Simulation summary

CrFe5Al2 (I4/mmm) by r2SCAN (remark: doubtful: it relaxed to a cell whose proportions differ from the given one's by over 8%) -> frequency of the lowest Γ-point optical mode (negative values denote imaginary frequencies) 156.5 cm⁻¹
AuGePb2Sr (I4mm, no. 107) by r2SCAN -> ρ 9.258 g/cc, average nearest-neighbor distance ⟨dNN⟩ 2.896 Å, lattice parameter a 4.935 Å, c 11.36 Å, Pb-site bond length averaged over the 8 nearest neighbours 3.217 Å